Computed values

vanadium(IV) oxide (space group #141) / DFT-PBE / density of states N(E) averaged over approximately EF ± 0.4 eV 0.632 states/eV per atom / spin polarisation near the Fermi level 96.14 % / maximum local spin moment 0.871 μB / energy difference ΔE with respect to the I4/mmm phase 41.54 meV atom⁻¹
Mo3W2Nb (space group #12), +0.8% (001) biaxial strain / DFT (LDA) / distance from molybdenum to the furthest atom in its first coordination sphere 2.745 Å / strain component in the direction normal to (001) -0.639 %
GaRuLa2O6 (space group #87) / DFT-PBE / net magnetic moment μ 0.10 μ_B/atom
ZnSn3O4 (space group #160) / rev-vdW-DF2 / hole effective mass (harmonic mean over directions) 1.537 m₀
BiSbTe2Se, ultrathin sheet / DFT-PBE (remark: doubtful) / electron affinity (EA) 4.87 eV
ZnMnO2 (space group #26), (001) biaxial strain, ε∥ = -3%, ε⊥ = 0 / optB88-vdW / net magnetic moment μ 1.25 μ_B/atom
MgZnPI (space group P3m1) / HSE06@PBE / calculated band gap 1.73 eV
Ta2HfCaO8 (space group #3), uniaxial strain ∥ [001]: -1.6% / optB88-vdW / volume per atom 12.4 Å³ per atom
fcc Fe (space group Fm-3m) / DFT-PBEsol (remark: not the ground state; doubtful) / compression modulus 299 GPa [experimental value: bulk modulus 127 GPa (fcc, zero-pressure term of linear pressure fit, synchrotron X-ray diffraction)]
VTiSi2 (space group #25) / WC / density of states N(E) averaged over approximately EF ± 0.4 eV 0.701 states/eV per atom
ordered Hf0.4Ti0.6N (space group #139), uniaxial strain ∥ [001]: +3.6% / DFT-PBE / density of states N(E) averaged over approximately EF ± 0.2 eV 0.405 states/eV per atom / E(ε) − E(0) 17.38 meV atom⁻¹ / σ (uniaxial, tension positive) 13.50 GPa
ZnMg2O3 (space group #164), uniaxial strain ∥ [0001]: -2% / HSE06@PBE / calculated minimum direct band gap 5.239 eV